Calculated properties

## amorphous InGaZnO4 of low density (5.53 g/cm³), O atom (neighbours Ga at 1.89 Å (which has 5 O), Zn at 2.02 Å (4 O), In at 2.04 Å (5 O)), defect-free, quenched sample 7, 1 eV broadening, energy scale calibrated to ZnO's measured peak
LAK with a full core hole on r2SCAN geometries results
remark: not checked against measurements; a learned potential made the glass
peak cross-section of the O K-edge absorption (1st of 3 peaks): 1.03 Mb
peak cross-section of the O K-edge absorption (2nd of 3 peaks): 0.61 Mb
peak cross-section of the O K-edge absorption (3rd of 3 peaks): 0.66 Mb

## amorphous In-Ga-Zn oxide (In:Ga:Zn = 4:1:1), O atom (neighbours Ga at 1.86 Å (which has 4 O), Ga at 1.95 Å (4 O), Zn at 2.05 Å (4 O), In at 2.26 Å (6 O)), defect-free, quenched sample 7, rearranged to a lower form, 1 eV broadening, energy scale calibrated to ZnO's measured peak
LAK with a full core hole on r2SCAN geometries results
remark: not checked against measurements; a learned potential made the glass
peak cross-section of the O K-edge absorption (1st of 2 peaks): 1.12 Mb
peak cross-section of the O K-edge absorption (2nd of 2 peaks): 1.21 Mb

## amorphous In-Ga-Zn oxide (In:Ga:Zn = 5:1:6), O atom (neighbours Ga at 1.87 Å (which has 4 O), In at 2.13 Å (6 O), In at 2.35 Å (6 O), In at 2.43 Å (5 O)), defect-free, quenched sample 7, 1 eV broadening, energy scale calibrated to ZnO's measured peak
r2SCAN with half a core hole results
remark: not checked against measurements; a learned potential made the glass
peak cross-section of the O K-edge absorption (1st of 4 peaks): 0.95 Mb
peak cross-section of the O K-edge absorption (2nd of 4 peaks): 0.69 Mb
peak cross-section of the O K-edge absorption (3rd of 4 peaks): 1.03 Mb
peak cross-section of the O K-edge absorption (4th of 4 peaks): 1.05 Mb

## amorphous indium-zinc oxide (1:3 In:Zn), O atom (neighbours Zn at 1.99 Å (which has 3 O), Zn at 2.06 Å (4 O), In at 2.12 Å (5 O), In at 2.19 Å (6 O); 2.0 Å from the defect) at an O vacancy (charge 0; the missing O was bonded to 3 In and 1 Zn; nearest metals In at 1.8 Å, In at 2.0 Å, Zn at 2.5 Å, In at 2.7 Å and In at 3.5 Å), broadened by 1 eV, energy scale aligned to the experimental peak of ZnO
LAK with a full core hole on r2SCAN geometries results
remark: not checked against measurements; a learned potential made the glass; it may ionize in a larger cell
peak cross-section of the O K-edge absorption (1st of 3 peaks): 1.23 Mb
peak cross-section of the O K-edge absorption (2nd of 3 peaks): 0.62 Mb
peak cross-section of the O K-edge absorption (3rd of 3 peaks): 0.50 Mb

## amorphous In-Ga-Zn oxide (In:Ga:Zn = 1:4:1), O atom (neighbours Zn at 1.95 Å (which has 5 O), Ga at 1.98 Å (5 O), Ga at 1.99 Å (5 O), Ga at 2.02 Å (5 O)), defect-free, quenched sample 6, 1 eV broadening, energy scale calibrated to ZnO's measured peak
r2SCAN with a full core hole results
remark: not checked against measurements; a learned potential made the glass
peak cross-section of the O K-edge absorption (1st of 2 peaks): 1.34 Mb
peak cross-section of the O K-edge absorption (2nd of 2 peaks): 0.91 Mb

## amorphous indium-zinc oxide (5:1 In:Zn), O atom (neighbours In at 2.04 Å (which has 5 O), In at 2.12 Å (5 O), In at 2.27 Å (6 O), Zn at 2.35 Å (5 O); 2.58 Å from the defect) at an O vacancy (charge +2; the missing O was bonded to 3 In and 1 Zn; nearest metals Zn at 2.1 Å, In at 2.4 Å, In at 2.5 Å, In at 2.6 Å and In at 3.1 Å), broadened by 1 eV, energy scale aligned to the experimental peak of ZnO
r2SCAN with a full core hole results
remark: not checked against measurements; a learned potential made the glass
peak cross-section of the O K-edge absorption (1st of 3 peaks): 1.08 Mb
peak cross-section of the O K-edge absorption (2nd of 3 peaks): 0.68 Mb
peak cross-section of the O K-edge absorption (3rd of 3 peaks): 0.62 Mb

## amorphous indium-zinc oxide (1:2 In:Zn), mean spectrum of 8 random O atoms, pristine, quenched model 4, 1 eV broadening, energies calibrated against the measured ZnO peak
LAK with a full core hole on r2SCAN geometries results
remark: not checked against measurements; a learned potential made the glass
peak cross-section of the O K-edge absorption (the only peak): 0.94 Mb

## amorphous 2:3:1 indium-gallium-zinc oxide, O atom (neighbours Ga at 1.88 Å (which has 4 O), Ga at 1.93 Å (5 O), Zn at 2.17 Å (5 O), In at 2.29 Å (6 O)), pristine, quenched model 5, 1 eV broadening, energies calibrated against the measured ZnO peak
LAK with a full core hole on r2SCAN geometries results
remark: not checked against measurements; a learned potential made the glass
peak cross-section of the O K-edge absorption (1st of 3 peaks): 0.96 Mb
peak cross-section of the O K-edge absorption (2nd of 3 peaks): 0.87 Mb
peak cross-section of the O K-edge absorption (3rd of 3 peaks): 0.38 Mb